Calculated properties

optB86b-vdW on r2SCAN geometries predicts that Fe impurity in tungsten silicide (WSi2) (No. 139) (rich limits from the elemental reference phases or the onset of spontaneous vacancy formation, neglecting secondary compound phases) (remark: the same calculation in r2SCAN missed its lab check; may not be converged with the cell's size; this route is in doubt) has an equilibrium activation energy of diffusion by W vacancies, from its most stable site (W-rich) of 9.29 eV and an equilibrium activation energy of diffusion by W vacancies, from its most stable site (Si-rich) of 8.37 eV.